Computed values

tetragonal perovskite TiSnO₃(210) slab; r2SCAN+U+rVV10 (remark: perhaps lowered by a distortion); γ_surf 0.8 J m-2
P4O8 in C2/c, (111) surface; r2SCAN+rVV10; γ_surf 0.2 J m-2
N3S3F3 in R-3, (10-10) surface; r2SCAN+rVV10; γ_surf 0.1 J m-2
Cu₂MoBr₆(110) slab in No. 12; r2SCAN+rVV10 (remark: perhaps lowered by a distortion); γ_surf 0.2 J m-2
Mg₈Hg₄Zn₄TeS₁₅(511̄) slab in No. 8; r²SCAN; γ_surf 0.5 J m-2
HfZr₂Rh₃(010) slab in No. 63; r2SCAN+rVV10; γ_surf 1.9 J m-2
GeC₆As₂H₁₈Cl₄(100) slab in No. 14; r2SCAN+rVV10; γ_surf 0.1 J m-2
Zr₃InN(010) slab in No. 63; r²SCAN; γ_surf 1.8 J m-2
Bi₇Al₈Mo(BO₃)₁₆(110) slab in No. 5; r²SCAN; γ_surf 0.8 J m-2
Hf₂Se₃(001) slab in No. 9; r²SCAN; γ_surf 0.7 J m-2
Pt₄Cu₃Si(001) slab in No. 139; r²SCAN; γ_surf 1.7 J m-2
Sc2S3-type lutetium sesquiselenide(010) slab; r²SCAN; γ_surf 0.5 J m-2
MgBeO2 in Pna21, (100) surface; r²SCAN; γ_surf 1.3 J m-2
Re₃Fe₂Si₃(101̄0) slab in No. 193; r²SCAN; γ_surf 2.1 J m-2
CuSbS₃(100) slab in No. 14; r²SCAN; γ_surf 0.1 J m-2
Ni8Si2P in C2/m, (20-1) surface, no spin; r²SCAN; γ_surf 2.2 J m-2
Gd₂GaSn(110) slab in No. 38; r²SCAN; γ_surf 1.0 J m-2
tetragonal WSi2 in I4/mmm, (103) surface; r2SCAN+rVV10; γ_surf 2.9 J m-2
hexagonal InGaO₃(101̄0) slab in No. 194; r²SCAN; γ_surf 1.2 J m-2
TaW₅(130) slab in No. 65; r²SCAN; γ_surf 3.7 J m-2
Sr2GaRuO6 in C2/m, (31-1) surface; r²SCAN; γ_surf 1.3 J m-2
Gd3CuO6 in Cmc21, (221) surface; r2SCAN+U; γ_surf 1.0 J m-2
hafnium zirconate(103) slab in No. 115; r²SCAN; γ_surf 1.4 J m-2
K2ThTe3 in C2/m, (001) surface; r²SCAN; γ_surf 0.3 J m-2
luzonite Ga₃AlAs₄(110) slab in No. 215; r²SCAN; γ_surf 0.8 J m-2
cubic Laves phase LaIr₂(110) slab; r²SCAN; γ_surf 1.8 J m-2
CaCoOTe(213̄0) slab in No. 186; r2SCAN+U; γ_surf 0.5 J m-2
TaW3B4 in Pmm2, (112) surface; r²SCAN; γ_surf 3.0 J m-2
Mo₃PdPtN(210) slab in No. 198; r²SCAN; γ_surf 2.6 J m-2
ScCo₂GeC(112) slab in No. 63, treated as non-magnetic; r²SCAN; γ_surf 1.8 J m-2
LiSr2Ga7 in C222, (001) surface; r²SCAN; γ_surf 0.9 J m-2
Sc₃AlO(100) slab in No. 221; r²SCAN; γ_surf 1.3 J m-2